DFT results

When the point defect Zr(Si) in beta-Si₃N₄ (space group P6₃/m) (charge state 0, orientational average) is calculated with HSE06 (partly with r2SCAN force constants) + T-matrix and Boltzmann transport (remark: the same calculation in r2SCAN missed its lab check; may not be converged in the phonon mesh; this method makes the pure crystal's conductivity far too high; a defect's relative effect may be much too large), the defect concentration nd that lowers κL by 10% at 300 K is 2.2e+18 per cm³ and the defect concentration nd that lowers κL by 50% at 300 K is 3.6e+19 per cm³.
We ran HSE06 (partly with r2SCAN force constants) + T-matrix and Boltzmann transport on the point defect P(Sn) in rutile SnO₂ (defects of charge +1, no scattering by free electrons or holes, mean over crystal directions) (remark: the same calculation in r2SCAN missed its lab check on dopants that give free carriers; the defect's scattering is probably a little low) and found that its defect concentration nd that lowers κL by 10% at 300 K is 3.1e+19 per cm³ and its defect concentration nd that lowers κL by 50% at 300 K is 4.6e+20 per cm³.
When the point defect Asᵢ in wurtzite AlN (space group P6₃mc) (defects of charge -1, no scattering by free electrons or holes, mean over crystal directions) is calculated with HSE06 (partly with r2SCAN force constants) + T-matrix and Boltzmann transport (remark: the same calculation in r2SCAN missed its lab check on dopants that give free carriers; the defect's scattering is probably a little low; rough, as a distortion around the defect is nearly unstable), the defect concentration nd that lowers κL by 10% at 300 K is 9.9e+17 per cm³ and the defect concentration nd that lowers κL by 50% at 300 K is 1.8e+19 per cm³.
When interstitial H in BN (space group F-43m) (charge -1, no free-carrier scattering) is calculated with PBEsol (partly with r2SCAN force constants) + T-matrix and Boltzmann transport (remark: the same calculation in r2SCAN missed its lab check on dopants that give free carriers; the defect's scattering is probably a little low), the defect concentration nd that lowers κL by 10% at 300 K is 5.8e+18 per cm³ and the defect concentration nd that lowers κL by 50% at 300 K is 1e+20 per cm³.
We ran PBEsol (partly with r2SCAN force constants) + T-matrix and Boltzmann transport on the point defect Y(Ga) in wurtzite GaN (charge state 0, orientational average) (remark: the same calculation in r2SCAN missed its lab check; from a small supercell, whose images affect the defect strongly) and found that its defect concentration nd that lowers κL by 10% at 300 K is 7.5e+18 per cm³ and its defect concentration nd that lowers κL by 50% at 300 K is 1.2e+20 per cm³.
When the point defect Pt(In) in ZnInGaO₄ (space group R3m) (ordered structure, charge state +1, phonon-carrier scattering neglected, directionally averaged) is calculated with HSE06 (partly with r2SCAN force constants) + T-matrix and Boltzmann transport (remark: the same calculation in r2SCAN missed its lab check on dopants that give free carriers; the defect's scattering is probably a little low; the real, disordered material conducts heat much less well), the defect concentration nd that lowers κL by 10% at 300 K is 1.1e+20 per cm³.
When the point defect W(Si) in zinc-blende GeSi (space group F4̄3m) (chemically ordered model, uncharged defect, 2 unpaired e⁻) is calculated with HSE06 (partly with r2SCAN force constants) + T-matrix and Boltzmann transport (remark: the same calculation in r2SCAN missed its lab check; leaves out scattering by the defect's spin or reorientation; from a small supercell, whose images affect the defect strongly; the real, disordered material conducts heat much less well), the defect concentration nd that lowers κL by 10% at 300 K is 7.5e+17 per cm³ and the defect concentration nd that lowers κL by 50% at 300 K is 2.1e+19 per cm³.
We ran PBEsol (partly with r2SCAN force constants) + T-matrix and Boltzmann transport on the point defect H(P) in zinc-blende InP (charge-neutral defect, H relaxed from the lattice site to an interstitial-like position next to a vacancy) (remark: the same calculation in r2SCAN missed its lab check) and found that its defect concentration nd that lowers κL by 10% at 300 K is 1.1e+18 per cm³ and its defect concentration nd that lowers κL by 50% at 300 K is 2.2e+19 per cm³.
When the point defect Sb(Mg) in B1 MgO (q = +1, no scattering by free electrons or holes) is calculated with PBEsol (partly with r2SCAN force constants) + T-matrix and Boltzmann transport (remark: the same calculation in r2SCAN missed its lab check on dopants that give free carriers; the defect's scattering is probably a little low), the defect concentration nd that lowers κL by 10% at 300 K is 1.6e+19 per cm³ and the defect concentration nd that lowers κL by 50% at 300 K is 2.4e+20 per cm³.
We ran r2SCAN + T-matrix and Boltzmann transport on the point defect Ta(Si) in 4H-SiC (4H, Si(k) site, q = +1, free-carrier scattering neglected, directionally averaged) (remark: this method missed its lab check on dopants that give free carriers; the defect's scattering is probably a little low) and found that its defect concentration nd that lowers κL by 10% at 300 K is 8.6e+17 per cm³ and its defect concentration nd that lowers κL by 50% at 300 K is 2.9e+19 per cm³.
We ran PBEsol (partly with r2SCAN force constants) + T-matrix and Boltzmann transport on the point defect Ge(Al) in zinc-blende AlP (q = +1, no scattering by free electrons or holes) (remark: the same calculation in r2SCAN missed its lab check on dopants that give free carriers; the defect's scattering is probably a little low) and found that its defect concentration nd that lowers κL by 10% at 300 K is 1.6e+19 per cm³ and its defect concentration nd that lowers κL by 50% at 300 K is 2.4e+20 per cm³.
We ran PBEsol (partly with r2SCAN force constants) + T-matrix and Boltzmann transport on the point defect Tiᵢ in C (space group Fd3̄m) (electrically neutral) (remark: the same calculation in r2SCAN missed its lab check; from a small supercell, whose images affect the defect strongly) and found that its defect concentration nd that lowers κL by 10% at 300 K is 1.1e+18 per cm³ and its defect concentration nd that lowers κL by 50% at 300 K is 1.5e+19 per cm³.
When the point defect Fe(In) in bixbyite In₂O₃ (In site with S₆ symmetry, neutral charge state, 5 unpaired electrons) is calculated with HSE06 (partly with r2SCAN force constants) + T-matrix and Boltzmann transport (remark: the same calculation in r2SCAN missed its lab check; leaves out scattering by the defect's spin or reorientation), the defect concentration nd that lowers κL by 10% at 300 K is 4.7e+20 per cm³.
When the point defect Hf(Al) in zinc-blende AlAs (space group F4̄3m) (q = +1, no scattering by free electrons or holes) is calculated with HSE06 (partly with r2SCAN force constants) + T-matrix and Boltzmann transport (remark: the same calculation in r2SCAN missed its lab check on dopants that give free carriers; the defect's scattering is probably a little low), the defect concentration nd that lowers κL by 10% at 300 K is 1.4e+18 per cm³ and the defect concentration nd that lowers κL by 50% at 300 K is 2.4e+19 per cm³.
We ran HSE06 (partly with r2SCAN force constants) + T-matrix and Boltzmann transport on the point defect Au(Al) in alpha-Al₂O₃ (space group R3̄c) (orientational average, Au in an off-center position, net defect charge -2, free-carrier scattering omitted) (remark: the same calculation in r2SCAN missed its lab check on dopants that give free carriers; the defect's scattering is probably a little low) and found that its defect concentration nd that lowers κL by 10% at 300 K is 1.1e+19 per cm³ and its defect concentration nd that lowers κL by 50% at 300 K is 1.9e+20 per cm³.
When interstitial O in AlSb (space group F-43m) (charge -2, no free-carrier scattering) is calculated with HSE06 (partly with r2SCAN force constants) + T-matrix and Boltzmann transport (remark: the same calculation in r2SCAN missed its lab check on dopants that give free carriers; the defect's scattering is probably a little low), the defect concentration nd that lowers κL by 10% at 300 K is 1.8e+18 per cm³ and the defect concentration nd that lowers κL by 50% at 300 K is 2.6e+19 per cm³.
When the point defect In(Ga) in cubic GaSb (electrically neutral) is calculated with HSE06 (partly with r2SCAN force constants) + T-matrix and Boltzmann transport (remark: the same calculation in r2SCAN missed its lab check), the defect concentration nd that lowers κL by 10% at 300 K is 2.1e+19 per cm³ and the defect concentration nd that lowers κL by 50% at 300 K is 4.5e+20 per cm³.
We ran HSE06 (partly with r2SCAN force constants) + T-matrix and Boltzmann transport on the point defect Al(Ga) in zinc-blende GaP (space group F4̄3m) (electrically neutral) (remark: the same calculation in r2SCAN missed its lab check) and found that its defect concentration nd that lowers κL by 10% at 300 K is 2.7e+19 per cm³ and its defect concentration nd that lowers κL by 50% at 300 K is 3.4e+20 per cm³.
When the gallium monovacancy (V_Ga) in β-Ga₂O₃ (space group C2/m) (defect of charge -3 on the octahedral gallium site, ignoring scattering by free electrons and holes, mean over crystal directions) is calculated with r2SCAN + T-matrix and Boltzmann transport (remark: this method missed its lab check on dopants that give free carriers; the defect's scattering is probably a little low; a lower structure may have been missed; this charge state may not be the stable one), the defect concentration nd that lowers κL by 10% at 300 K is 2.5e+19 per cm³ and the defect concentration nd that lowers κL by 50% at 300 K is 3.8e+20 per cm³.
When the point defect Li(Hf) in m-HfO₂ (defects of charge -3, no scattering by free electrons or holes, mean over crystal directions) is calculated with HSE06 (partly with r2SCAN force constants) + T-matrix and Boltzmann transport (remark: the same calculation in r2SCAN missed its lab check on dopants that give free carriers; the defect's scattering is probably a little low; the host's anharmonic force constants fit less well than usual; rough, as an atom is too loosely held to be harmonic), the defect concentration nd that lowers κL by 10% at 300 K is 2.3e+19 per cm³ and the defect concentration nd that lowers κL by 50% at 300 K is 3.2e+20 per cm³.
We ran HSE06 (partly with r2SCAN force constants) + T-matrix and Boltzmann transport on the point defect Ta(Ge) in diamond-cubic Ge (-1 charge state with 2 unpaired e⁻, excluding scattering by free carriers) (remark: the same calculation in r2SCAN missed its lab check on dopants that give free carriers; leaves out scattering by the defect's spin or reorientation; from a small supercell, whose images affect the defect strongly) and found that its defect concentration nd that lowers κL by 10% at 300 K is 5.4e+18 per cm³ and its defect concentration nd that lowers κL by 50% at 300 K is 1.2e+20 per cm³.
We ran HSE06 (partly with r2SCAN force constants) + T-matrix and Boltzmann transport on the point defect Asᵢ in zinc-blende BP (space group F4̄3m) (q = -1, no scattering by free electrons or holes) (remark: the same calculation in r2SCAN missed its lab check on dopants that give free carriers; from a small supercell, whose images affect the defect strongly) and found that its defect concentration nd that lowers κL by 10% at 300 K is 9.2e+17 per cm³ and its defect concentration nd that lowers κL by 50% at 300 K is 1.9e+19 per cm³.
When the point defect Cr(Ga) in zinc-blende GaAs (-1 charge state with 4 unpaired e⁻, excluding scattering by free carriers) is calculated with HSE06 (partly with r2SCAN force constants) + T-matrix and Boltzmann transport (remark: the same calculation in r2SCAN missed its lab check on dopants that give free carriers; the defect's scattering is probably a little low; leaves out scattering by the defect's spin or reorientation; rough, as its electronic state depends on the k-points), the defect concentration nd that lowers κL by 10% at 300 K is 1.9e+18 per cm³ and the defect concentration nd that lowers κL by 50% at 300 K is 5e+19 per cm³.
We ran r2SCAN + T-matrix and Boltzmann transport on the point defect Hᵢ in bromellite (BeO) (defects of charge +1, no scattering by free electrons or holes, mean over crystal directions) (remark: this method missed its lab check on dopants that give free carriers; the defect's scattering is probably a little low; rough, as an atom is too loosely held to be harmonic) and found that its defect concentration nd that lowers κL by 10% at 300 K is 6e+18 per cm³ and its defect concentration nd that lowers κL by 50% at 300 K is 8.4e+19 per cm³.
When Sb on B's site in cubic BAs (space group F-43m) (charge +2, no free-carrier scattering) is calculated with r2SCAN + T-matrix and Boltzmann transport (remark: this method missed its lab check on dopants that give free carriers), the defect concentration nd that lowers κL by 10% at 300 K is 4.8e+17 per cm³ and the defect concentration nd that lowers κL by 50% at 300 K is 5.4e+18 per cm³.